Simulation summary

Q: What does rev-vdW-DF2//r2SCAN+rVV10 give for butanal adsorbed on β-Si3N4(0001) with 6.0 NH2 and 6.0 NH per nm² (coverage 0.67 per nm², reacted: C4H10NO (with NH2 from the surface, on Si)) (remark: not checked against measurements; other products may be lower)?
A: The adsorption energy of the reacted state relative to the gas-phase molecule (negative if exothermic) is -0.95 eV.